Simulation summary

formula & symmetry & case & theory & result \\
\hline
TiVSeTe3 & P3m1 & - & SOGGA & DOS near E_F (about ±0.2 eV) 0.575 states/eV per atom; spin polarization ratio near the Fermi energy -19.93 %; largest local spin magnetic moment μ_spin 0.925 μB \\
SrCaZn2Si2 & P-3m1 & - & HSE12s & DOS near E_F (about ±0.2 eV) 0.144 states/eV per atom \\
SnGe4 & R3m & - & OFR2 & DOS near E_F (about ±0.2 eV) 0.040 states/eV per atom \\
Cd2Zn3Al & R-3m & on the lattice of Mg2Zn3Al & r2SCAN+D3(BJ) & DOS near E_F (about ±0.2 eV) 0.319 states/eV per atom \\
In3GaN2SbP & Cm & - & optB88-vdW & DOS near E_F (about ±0.2 eV) 0.117 states/eV per atom \\
Ti2PdB2 & Cmmm & - & AM05 & DOS near E_F (about ±0.2 eV) 0.561 states/eV per atom \\
InB4N3P2 & Cm & - & GFN1-xTB (tight binding) & DOS near E_F (about ±0.2 eV) 0.071 states/eV per atom \\
Sc2GaAl & Pmma & - & MS2 & DOS near E_F (about ±0.2 eV) 0.417 states/eV per atom \\
ScAl2B6 & P6/mmm & - & optB86b-vdW & DOS near E_F (about ±0.2 eV) 0.182 states/eV per atom \\
Ir2ZnGe & Fm-3m & - & r2SCAN & DOS near E_F (about ±0.2 eV) 0.373 states/eV per atom; mean magnitude of the group velocity on the Fermi surface 3.634 10⁵ m/s; orientationally averaged unscreened plasma frequency 4.464 eV; ρ × λ (directional average) 18.23 10⁻¹⁶ Ω m² \\
YHfSb & P4/nmm & - & r2SCAN+SOC & DOS near E_F (about ±0.2 eV) 0.754 states/eV per atom \\
Zr2NiZn & P4/mmm & - & AM05 & DOS near E_F (about ±0.2 eV) 1.020 states/eV per atom; mean magnitude of the group velocity on the Fermi surface 2.687 10⁵ m/s \\
Sc2Si & Cmcm & - & HSE03+SOC & DOS near E_F (about ±0.2 eV) 0.372 states/eV per atom \\
Sn2Se3Te & P3m1 & - & BEEF-vdW & DOS near E_F (about ±0.2 eV) 0.240 states/eV per atom \\
BaAl4GeSi2 & P4/mmm & - & optB88-vdW & DOS near E_F (about ±0.2 eV) 0.430 states/eV per atom \\
SrMg4Ge3 & P4/mmm & - & PBEsol & DOS near E_F (about ±0.2 eV) 0.205 states/eV per atom; G_VRH 37.57 GPa; Young's modulus E in the Hill approximation 90.72 GPa; C11 102.8 GPa; C12 22.64 GPa; C13 28.42 GPa \\